Simulation summary

## K2Ca(SeO3)2 (space group R-3m)
r²SCAN results
density of states effective mass for electrons: 7.9 m0
conduction band effective density of states N_c at 300 K: 5.6e+20 cm⁻³
ΔE to next CB: 0.32 eV
effective hole mass: 5.4 m0
hole DOS effective mass: 13 m0
N_V (300 K): 1.2e+21 cm⁻³

## sodium lithium manganese iodide Na3Li3MnI8 (space group R-3m)
r2SCAN+U+rVV10 results
density of states effective mass for electrons: 1.5 m0
conduction band effective density of states N_c at 300 K: 4.5e+19 cm⁻³
energy offset of the next same-spin conduction band: 0.00 eV
effective hole mass: 1.6 m0
hole DOS effective mass: 2.3 m0
N_V (300 K): 8.9e+19 cm⁻³

## cesium gold vanadium sulfide Cs2AuVS4 (space group Fddd)
r2SCAN+rVV10 results
density of states effective mass for electrons: 3.3 m0
conduction band effective density of states N_c at 300 K: 1.5e+20 cm⁻³
ΔE to next CB: 0.01 eV
effective hole mass: 1.6 m0
hole DOS effective mass: 2.6 m0
N_V (300 K): 1e+20 cm⁻³

## sodium yttrium zinc fluoride NaYZn2F8 (space group I422)
r²SCAN results
density of states effective mass for electrons: 0.59 m0
conduction band effective density of states N_c at 300 K: 1.1e+19 cm⁻³
ΔE to next CB: 2.37 eV
effective hole mass: 3.6 m0
hole DOS effective mass: 11 m0
N_V (300 K): 9.1e+20 cm⁻³

## barium lead zirconium oxide Ba3PbZr2O9 (space group P-3m1)
r²SCAN results
density of states effective mass for electrons: 1.1 m0
conduction band effective density of states N_c at 300 K: 2.9e+19 cm⁻³
ΔE to next CB: 1.79 eV
effective hole mass: 2.1 m0
hole DOS effective mass: 6.8 m0
N_V (300 K): 4.5e+20 cm⁻³

## LuUF6 (space group Fm-3m)
r2SCAN+U results
density of states effective mass for electrons: 0.39 m0
conduction band effective density of states N_c at 300 K: 6.2e+18 cm⁻³
energy offset of the next same-spin conduction band: 1.38 eV
separation between E_c↑ and E_c↓: 0.13 eV
hole DOS effective mass: 47 m0
N_V (300 K): 8.2e+21 cm⁻³

## calcium lead tin bromide CaPb2SnBr8 (space group P2/m)
r2SCAN+rVV10 results
density of states effective mass for electrons: 1.6 m0
conduction band effective density of states N_c at 300 K: 4.9e+19 cm⁻³
ΔE to next CB: 0.20 eV
effective hole mass: 0.93 m0
hole DOS effective mass: 1.2 m0
N_V (300 K): 3.2e+19 cm⁻³

## BaMn2F6 (space group P-31m)
r2SCAN+U results
density of states effective mass for electrons: 0.34 m0
conduction band effective density of states N_c at 300 K: 4.9e+18 cm⁻³
energy offset of the next same-spin conduction band: 2.55 eV
separation between E_c↑ and E_c↓: 0.63 eV
effective hole mass: 11 m0
hole DOS effective mass: 9.7 m0

## C17H12BrF5N2 (space group P1)
r2SCAN+rVV10 results
density of states effective mass for electrons: 7.2 m0
conduction band effective density of states N_c at 300 K: 4.9e+20 cm⁻³
ΔE to next CB: 0.02 eV
effective hole mass: 15 m0
hole DOS effective mass: 11 m0
N_V (300 K): 9.1e+20 cm⁻³

## C16H28N10NiO10 (space group P-1)
r2SCAN+rVV10 results
density of states effective mass for electrons: 11 m0
conduction band effective density of states N_c at 300 K: 8.6e+20 cm⁻³
energy offset of the next same-spin conduction band: 0.02 eV
separation between E_c↑ and E_c↓: 0.07 eV
hole DOS effective mass: 11 m0
N_V (300 K): 9.6e+20 cm⁻³

## cesium dysprosium tin iodide CsDySnI6 (space group P312)
r2SCAN+rVV10 results
density of states effective mass for electrons: 3.0 m0
conduction band effective density of states N_c at 300 K: 1.3e+20 cm⁻³
ΔE to next CB: 0.17 eV
effective hole mass: 3.7 m0
hole DOS effective mass: 4.1 m0
N_V (300 K): 2.1e+20 cm⁻³

## calcium gallium chloride CaGa2Cl8 (space group C2/m)
r2SCAN+rVV10 results
density of states effective mass for electrons: 0.61 m0
conduction band effective density of states N_c at 300 K: 1.2e+19 cm⁻³
ΔE to next CB: 0.68 eV
effective hole mass: 6.1 m0
hole DOS effective mass: 9.0 m0
N_V (300 K): 6.8e+20 cm⁻³

## C11H11AgN2O3S (space group P-1)
r2SCAN+rVV10 results
density of states effective mass for electrons: 3.8 m0
conduction band effective density of states N_c at 300 K: 1.8e+20 cm⁻³
ΔE to next CB: 0.50 eV
effective hole mass: 2.8 m0
hole DOS effective mass: 2.8 m0
N_V (300 K): 1.1e+20 cm⁻³

## (C6H8N2)(C6I2F4) (space group P-1)
r2SCAN+rVV10 results
density of states effective mass for electrons: 4.3 m0
conduction band effective density of states N_c at 300 K: 2.3e+20 cm⁻³
ΔE to next CB: 0.89 eV
effective hole mass: 7.6 m0
hole DOS effective mass: 6.4 m0
N_V (300 K): 4e+20 cm⁻³

## BaHO2Sc (space group P3221)
r²SCAN results
density of states effective mass for electrons: 3.7 m0
conduction band effective density of states N_c at 300 K: 1.8e+20 cm⁻³
ΔE to next CB: 0.02 eV
effective hole mass: 1.8 m0
hole DOS effective mass: 2.4 m0
N_V (300 K): 9.6e+19 cm⁻³

## AgP2Se6Y (space group P-31c)
r2SCAN+rVV10 results
density of states effective mass for electrons: 4.0 m0
conduction band effective density of states N_c at 300 K: 2e+20 cm⁻³
ΔE to next CB: 0.00 eV
effective hole mass: 1.7 m0
hole DOS effective mass: 4.9 m0
N_V (300 K): 2.7e+20 cm⁻³

## calcium copper plutonium oxide CaCuPu2O8 (space group Cmmm)
r²SCAN results
density of states effective mass for electrons: 1.3 m0
conduction band effective density of states N_c at 300 K: 3.6e+19 cm⁻³
energy offset of the next same-spin conduction band: 0.64 eV
separation between E_c↑ and E_c↓: 1.27 eV
effective hole mass: 4.7 m0
hole DOS effective mass: 4.0 m0

## Ba2GdTaO6 (space group C2/m)
r²SCAN results
density of states effective mass for electrons: 0.95 m0
conduction band effective density of states N_c at 300 K: 2.3e+19 cm⁻³
energy offset of the next same-spin conduction band: 0.02 eV
separation between E_c↑ and E_c↓: 0.23 eV
effective hole mass: 1.7 m0
hole DOS effective mass: 1.9 m0

## strontium lanthanum technetium nitride SrLaTcN4 (space group P21/m)
r²SCAN results
density of states effective mass for electrons: 2.5 m0
conduction band effective density of states N_c at 300 K: 9.8e+19 cm⁻³
ΔE to next CB: 0.34 eV
effective hole mass: 7.0 m0
hole DOS effective mass: 7.9 m0
N_V (300 K): 5.6e+20 cm⁻³

## barium manganese oxide Ba2Mn2O5 (space group Pbam)
r2SCAN+U results
density of states effective mass for electrons: 3.5 m0
conduction band effective density of states N_c at 300 K: 1.6e+20 cm⁻³
energy offset of the next same-spin conduction band: 0.00 eV
effective hole mass: 3.2 m0
hole DOS effective mass: 4.6 m0
N_V (300 K): 2.5e+20 cm⁻³

## Ba3CaO9TiW (space group P63mc)
r²SCAN results
density of states effective mass for electrons: 2.5 m0
conduction band effective density of states N_c at 300 K: 1e+20 cm⁻³
ΔE to next CB: 0.00 eV
effective hole mass: 3.1 m0
hole DOS effective mass: 2.9 m0
N_V (300 K): 1.3e+20 cm⁻³

## potassium sodium magnesium hydride KNa2Mg2H7 (space group I4/mmm)
r2SCAN+rVV10 results
density of states effective mass for electrons: 1.2 m0
conduction band effective density of states N_c at 300 K: 3.4e+19 cm⁻³
ΔE to next CB: 0.47 eV
effective hole mass: 1.2 m0
hole DOS effective mass: 3.7 m0
N_V (300 K): 1.8e+20 cm⁻³

## Y3GeO5(OH)3 (space group P21/m)
r²SCAN results
density of states effective mass for electrons: 0.51 m0
conduction band effective density of states N_c at 300 K: 9.1e+18 cm⁻³
ΔE to next CB: 0.79 eV
effective hole mass: 2.2 m0
hole DOS effective mass: 5.3 m0
N_V (300 K): 3e+20 cm⁻³

## delafossite AgInO2 (space group R-3m)
r²SCAN results
density of states effective mass for electrons: 0.32 m0
conduction band effective density of states N_c at 300 K: 4.6e+18 cm⁻³
ΔE to next CB: 4.14 eV
effective hole mass: 1.3 m0
hole DOS effective mass: 8.3 m0
N_V (300 K): 6e+20 cm⁻³